{"compound": "gas-phase dissociative ionization e⁻ + Se(OH)(OtBu) → Se(OH) + OtBu⁺ (rearranged) + 2 e⁻", "method": "r2SCAN-D4//ωB97X-D3(BJ)", "remark": "not checked against measurements", "thermochemical threshold energy at 0 K [eV]": 8.30}
{"compound": "gas-phase ion-pair formation e⁻ + Mg(EtCp)(OH) → Mg(OH)⁺ + EtCp⁻ + e⁻", "method": "B2GP-PLYP-D3(BJ)//ωB97X-D3(BJ)", "remark": "not checked against measurements", "thermochemical threshold energy at 0 K [eV]": 9.18}
{"compound": "gas-phase dissociative electron attachment e⁻ + TeH(OtBu) → TeH⁻ + OtBu", "method": "CCSD(T)//ωB97X-D3(BJ)", "remark": "not checked against measurements", "thermochemical threshold energy at 0 K [eV]": 0.17}
{"compound": "gas-phase ion-pair formation e⁻ + CoCp(CO)(thf) → CoCp(CO)⁻ + THF⁺ + e⁻", "system": "thf: tetrahydrofuran", "method": "PBE0-D3(BJ)//ωB97X-D3(BJ)", "remark": "not checked against measurements; a ground state's spin is unsure", "thermochemical threshold energy at 0 K [eV]": 8.68}
{"compound": "gas-phase dissociative electron attachment e⁻ + TeH(NEt2) → TeH⁻ + NEt2", "method": "ωB97M-V//ωB97X-D3(BJ)", "remark": "not checked against measurements", "thermochemical threshold energy at 0 K [eV]": -0.39}
{"compound": "gas-phase dissociative electron attachment e⁻ + MgCp(iPr) → MgCp⁻ + iPr", "method": "ωB97M-V//ωB97X-D3(BJ)", "remark": "not checked against measurements", "thermochemical threshold energy at 0 K [eV]": 1.25}
{"compound": "gas-phase dissociative ionization e⁻ + PH(NEt2)2 → P(NEt2)2 + H⁺ + 2 e⁻", "method": "r2SCAN-D4//ωB97X-D3(BJ)", "remark": "not checked against measurements", "thermochemical threshold energy at 0 K [eV]": 16.62}
{"compound": "gas-phase dissociative electron attachment e⁻ + ScCl2(OSiMe3) → ScCl2 + OSiMe3⁻", "method": "ωB97M-V//ωB97X-D3(BJ)", "remark": "not checked against measurements; unsure, as CCSD(T) disagrees", "thermochemical threshold energy at 0 K [eV]": 2.86}
{"compound": "gas-phase ion-pair formation e⁻ + Pt(CO)3(NMe3) → Pt(CO)2(NMe3)⁻ (as loosely held pieces) + CO⁺ + e⁻", "method": "PBE0-D3(BJ)//ωB97X-D3(BJ)", "remark": "not checked against measurements", "thermochemical threshold energy at 0 K [eV]": 14.17}
{"compound": "gas-phase dissociative ionization e⁻ + CuF(hfac) → Cu(hfac) + F⁺ + 2 e⁻", "system": "hfac: hexafluoroacetylacetonato", "method": "r2SCAN-D4//ωB97X-D3(BJ)", "remark": "not checked against measurements; the double hybrid and the other functionals disagree", "thermochemical threshold energy at 0 K [eV]": 21.60}
{"compound": "gas-phase dissociative ionization e⁻ + PMe2(OiPr) → PMe2 + OiPr⁺ (rearranged) + 2 e⁻", "method": "r2SCAN-D4//ωB97X-D3(BJ)", "remark": "not checked against measurements", "thermochemical threshold energy at 0 K [eV]": 9.06}
{"compound": "the gas-phase dissociative electron attachment e⁻ + MnCp(CO)2(PF3) → MnCp(CO)2⁻ + PF3", "method": "B2GP-PLYP-D3(BJ)//ωB97X-D3(BJ)", "remark": "not checked against measurements; the double hybrid and the other functionals disagree; spin-contaminated", "thermochemical threshold energy at 0 K [eV]": 2.37}